Computed values

Formula, Case, Theory, Remark, Result
"InGaZnO4 (amorphous, quench rate = 270 K/ps)", "In atom (neighbours O at 2.09, 2.12, 2.12, 2.22, 2.22 and 2.34 Å; nearest metal Ga at 3.13 Å; 4.75 Å from the defect) at an O vacancy (charge +1; the missing O was bonded to 1 In, 1 Ga and 1 Zn; nearest metals Zn at 1.7 Å, Ga at 2.1 Å, In at 2.5 Å, Ga at 3.2 Å and Ga at 3.5 Å)", LAK on r2SCAN geometries, not checked against measurements; a learned potential made the glass; the isotropic part lacks core polarization; this form is never the stable one in HSE06, isotropic hyperfine interaction with the indium-115 nucleus 59.9 MHz; smallest-magnitude eigenvalue of the In-115 hyperfine matrix 56.2 MHz; ¹¹⁵In hyperfine coupling tensor principal component (intermediate in magnitude) 56.7 MHz; largest-magnitude principal value of the ¹¹⁵In hyperfine tensor 66.8 MHz
diamond (carbon), "point defect Ag_C, charge-state-specific ground-state geometry", r2SCAN meta-GGA, the spin is unsure, "lowest principal value of the elastic dipole tensor for q = +1, EF = E_VBM (positive = expansive) 29.6 eV; middle of the three eigenvalues of the elastic dipole P, charge state q = +1, Fermi level pinned at the VBM, P > 0 for expansion 42.8 eV; largest principal elastic dipole component, q = +1, Fermi level referenced to and set at the VBM (positive sign for lattice dilation) 42.8 eV"
IrBr2⁻ + Cl dissociation channel of electron attachment to an isolated IrClBr2 molecule, -, r2SCAN-D4//ωB97X-D3(BJ), not checked against measurements, thermochemical threshold at 0 K -0.16 eV
amorphous Ta2O5 with 4.7×10¹⁴ OH/cm², "reaction O-H* + Hf(NMe2)4 → O-Hf(NMe2)3* + HNMe2 (Hf(NMe2)4 = tetrakis(dimethylamido)hafnium) at a full inhibitor layer of (dimethylamino)trimethylsilane (bound by SiMe3(NMe2) + H* → SiC3H9* + C2H7N; 3.9 per nm²), less one molecule per cell,, surface cell area 1.27 nm²", HSE06-D3(BJ)//r2SCAN+rVV10, not checked against measurements; an unconfirmed saddle; one patch of a glass that a learned potential made; the slab has a lower form, energy of the transition state with respect to the separated reactants -0.36 eV; Ea from the adsorbed state 0.34 eV
ZB AlN containing 25% indium (cation basis), "0 GPa, Al36In12N48 quasirandom supercell, single configuration", DFT-LDA, not checked against measurements, energy relative to the wurtzite phase 29.0 meV per formula unit
a-In-Zn-O (cation ratio In:Zn = 1:3), "O atom (bonded to 3 In and 1 Zn; 1.59 Å from the defect) at interstitial H (charge -1; as a hydroxyl; nearest metals In at 2.3 Å, Zn at 2.4 Å, Zn at 2.6 Å, In at 2.7 Å and Zn at 2.7 Å)", r2SCAN meta-GGA, "not checked against measurements; a learned potential made the glass; it may ionize in a larger cell; metals trap two of the electrons, and in HSE06 such forms are almost never as stable as charge +1; without the cell's charged background, about 0.2 eV higher per unit of positive charge; with the core hole its sign may differ", initial-state ΔBE(O 1s) vs. the O mean in the defect-free film -0.12 eV; initial-state O 1s core-level binding energy shift relative to the same atom in the defect-free structure 0.24 eV
gas-phase reaction Nb(NtBu)(OtBu)3 → Nb(NtBu)(OH)(OtBu)2 + Me2C=CH2, -, ωB97M(2)//PBE0-D3(BJ), not checked against measurements, "ΔH^‡(298 K), single step 243.8 kJ/mol"
wurtzite GaN with Mg on 4.17% of the cation sites and Nb on 2.08% of the cation sites, "stress-free, one quasi-random Ga45Mg2NbN48 cell", DFT-LDA, not checked against measurements, electromechanical coupling coefficient k_t² 2.1 %
"Si(OH)3-N(SiH3)2 + 2 HF reaction in water (Si–N cleavage, silicon nitride cluster model)", "3 extra explicit H2O, [preassociated etchant] = 1 M, associative mechanism", ωB97M-V/C-PCM//B3LYP-D4, this method missed its lab check, "ΔG(separated reactants → reactant complex) at 25 °C 37.1 kJ/mol; ΔG‡(TS1) vs. separated reactants (Si–F formation, 25 °C) 73.6 kJ/mol; Gibbs free energy of the first intermediate (adduct) relative to the separated reactants at 25 °C 40.9 kJ/mol; Gibbs free energy of the second intermediate (adduct) relative to the separated reactants at 25 °C 26.4 kJ/mol; free energy of the H-transfer transition state TS3 relative to the isolated reactants at 25 °C 57.4 kJ/mol; Int3 adduct free energy vs. free reactants (25 °C) 41.2 kJ/mol"
wurtzite AlN co-doped with Sr (4.17% of cation sites) and Hf (4.17% of cation sites), "σ = 0, monodomain, single SQS configuration, Al44Sr2Hf2N48", HSE06 hybrid DFT, not checked against measurements, "e33 piezoelectric coefficient 1.72 C/m2; e31 piezoelectric coefficient -0.59 C/m2; e15 piezoelectric coefficient -0.35 C/m2; e31,f -1.20 C/m2"
"monoclinic ZrO2, space group P21/c, doped with gallium (12.5% of cation sites) and containing 3.12% compensating oxygen vacancies", "film constrained in plane to the (001) net of the polar phase, biaxially strained by -2%, own lowest-energy orientation, alloy modeled by one Zr28Ga4O62 SQS", GGA-PBEsol, not checked against measurements, "shortest lattice parameter of the pseudocubic cell 4.936 Å; intermediate-length cell edge in the pseudocubic setting 5.144 Å; max(apc, bpc, cpc) 5.316 Å"
Ga-doped wurtzite Al0.67Sc0.33N with Ga on 8.33% of cation sites, "(0001) growth plane, -1% biaxial strain, disorder represented by a single quasi-random Al28Sc16Ga4N48 supercell", GGA-PBEsol, the same calculation in r2SCAN+rVV10 missed its lab check, "ion-clamped dielectric constant perpendicular to c 5.48; extraordinary component of the high-frequency dielectric tensor, E ∥ c 5.77"